DFT results

## Pt2Ir2Ca4C3N in Fmmm
PET-OMat-S (machine-learned potential) results
formation energy: -0.4 eV atom⁻¹

## VGa3O7 in R3m
r²SCAN results
formation energy: -2.2 eV atom⁻¹